Computed values

Formula; Space group; System; Method; Remark; Result
La2PTe; R3m, No. 160; neutral tellurium antisite on the phosphorus site (Te_P), 28-atom supercell; TM; -; electronic density of states near the Fermi level (within about 0.4 eV) 0.500 states/eV per atom
Sc3Cu3SiGe2; P31m; Au substituting for Cu, 1 in 9; r2SCAN+SOC; -; electronic density of states near the Fermi level (within about 0.4 eV) 0.208 states/eV per atom
MgZr2Rh; P4mm, No. 99; -; r2SCAN; -; electronic density of states near the Fermi level (within about 0.4 eV) 0.548 states/eV per atom
Chevrel-phase LaMo6Se8; -; -; r2SCAN+SOC; -; electronic density of states near the Fermi level (within about 0.4 eV) 0.321 states/eV per atom
Ba2ZrFeO6; I4/mmm; -; r2SCAN; -; "electronic density of states near the Fermi level (within about 0.4 eV) 0.164 states/eV per atom; DOS spin polarization near EF 98.52 %; maximum site-projected spin moment 3.464 Bohr magnetons"
Ca2Ir2InSn3; Cm, No. 8; neutral vacant calcium site (Va_Ca) (next to 3 In, 3 Ir and 7 Sn), 32-atom supercell; PBEsol; -; electronic density of states near the Fermi level (within about 0.4 eV) 0.443 states/eV per atom
Zr2V3Cr; R-3m; Hf substituting for Zr, 1 in 8; HSE06; -; electronic density of states near the Fermi level (within about 0.4 eV) 0.793 states/eV per atom
Ag3GaBi3S8; R-3m, No. 166; neutral native gallium interstitial (Ga_i), 30-atom supercell; v2-sregTM; -; electronic density of states near the Fermi level (within about 0.4 eV) 0.092 states/eV per atom
Y5C; R-3m, No. 166; -; BEEF-vdW; -; electronic density of states near the Fermi level (within about 0.4 eV) 1.251 states/eV per atom
CoTeS2; R-3m; -; MVS; -; electronic density of states near the Fermi level (within about 0.4 eV) 0.425 states/eV per atom
Pt7In; Fm-3m, No. 225; silver on the indium site (Ag_In), substituted fraction x = 1/4; HSE12; -; electronic density of states near the Fermi level (within about 0.4 eV) 0.736 states/eV per atom
Cu2PdGeSe4; I-42m, No. 121; -; mBEEF; -; electronic density of states near the Fermi level (within about 0.4 eV) 0.548 states/eV per atom
TiNbSi4; C2/m, No. 12; neutral vacant titanium site (Va_Ti), 36-atom supercell; r2SCAN; -; electronic density of states near the Fermi level (within about 0.4 eV) 0.301 states/eV per atom
YZr2N3; P-3m1, No. 164; hafnium on the zirconium site (Hf_Zr), substituted fraction x = 1/8; N12; -; electronic density of states near the Fermi level (within about 0.4 eV) 0.281 states/eV per atom
HfTa2NbC4; R3m, No. 160; -; vdW-DF-cx; -; electronic density of states near the Fermi level (within about 0.4 eV) 0.308 states/eV per atom
WC-type HfS; -; oxygen on the sulfur site (O_S), substituted fraction x = 1/18; r2SCAN; -; electronic density of states near the Fermi level (within about 0.4 eV) 0.089 states/eV per atom
Pt2Si3; P6_3/mmc, No. 194; -; PBEsol; -; electronic density of states near the Fermi level (within about 0.4 eV) 0.278 states/eV per atom
RuPt12Pd3; P4/mmm, No. 123; nickel on the platinum site (Ni_Pt) (site 4 of 5), substituted fraction x = 1/24; PBEsol; doubtful; "electronic density of states near the Fermi level (within about 0.4 eV) 1.489 states/eV per atom; total spin moment ms of the cell 0.778 Bohr magnetons; maximum site-projected spin moment 0.425 Bohr magnetons"
B2 TiRu; Pm-3m, No. 221; copper on the titanium site (Cu_Ti), x_Cu = 6.25%; PBEsol; -; electronic density of states near the Fermi level (within about 0.4 eV) 0.380 states/eV per atom
USi3; Pm-3m, No. 221; yttrium on the uranium site (Y_U), substituted fraction x = 1/8; HSE06; -; electronic density of states near the Fermi level (within about 0.4 eV) 0.468 states/eV per atom
HfNiCuIn; F-43m; -; HSE06; -; electronic density of states near the Fermi level (within about 0.4 eV) 0.271 states/eV per atom
Be6NiZn; R-3m, No. 166; aluminum on the beryllium site (Al_Be) (next to 10 Be, 1 Ni and 3 Zn), substituted fraction x = 1/24; PBEsol; -; electronic density of states near the Fermi level (within about 0.4 eV) 0.185 states/eV per atom
Ni5As2; C2/c, No. 15; neutral vacant nickel site (Va_Ni) (13-fold site), 28-atom supercell; HSE06; -; electronic density of states near the Fermi level (within about 0.4 eV) 0.389 states/eV per atom
Pt2Ge; P31m; Na substituting for Ge (site 1 of 2), 1 in 9; PBEsol; -; electronic density of states near the Fermi level (within about 0.4 eV) 0.403 states/eV per atom
YZrN2; P4/mmm, No. 123; titanium on the yttrium site (Ti_Y), substituted fraction x = 1/8; SCAN+rVV10; -; electronic density of states near the Fermi level (within about 0.4 eV) 0.254 states/eV per atom
TaVMo8Si6; C2, No. 5; neutral vacant silicon site (Va_Si) (next to 8 Mo, 1 Ta and 1 V), 32-atom supercell; HSE06; -; electronic density of states near the Fermi level (within about 0.4 eV) 0.483 states/eV per atom
VPt2Se4Te2; C2/m; -; HSE06+D3(BJ); -; "electronic density of states near the Fermi level (within about 0.4 eV) 0.218 states/eV per atom; DOS spin polarization near EF 8.43 %; maximum site-projected spin moment 1.881 Bohr magnetons"
MgPt3; Cmmm; Ag substituting for Pt (next to 4 Mg and 8 Pt), 2.78% Ag; HSE06; -; electronic density of states near the Fermi level (within about 0.4 eV) 0.502 states/eV per atom
CaPt4Al6; P-6m2, No. 187; mercury on the aluminum site (Hg_Al) (5-fold site), substituted fraction x = 1/18; TM; -; electronic density of states near the Fermi level (within about 0.4 eV) 0.355 states/eV per atom
Ag2Au3In; C2, No. 5; -; PBEsol; -; "electronic density of states near the Fermi level (within about 0.4 eV) 0.308 states/eV per atom; mixing enthalpy with respect to R32 Ag5In and R32 Au5In -39.30 meV/atom"
Cr2C; R-3m, No. 166; -; HSE12s; -; electronic density of states near the Fermi level (within about 0.4 eV) 0.405 states/eV per atom
ZrMo2N3; P6_3/mcm, No. 193; neutral vacant nitrogen site (Va_N), 36-atom supercell; HSE06; -; electronic density of states near the Fermi level (within about 0.4 eV) 0.367 states/eV per atom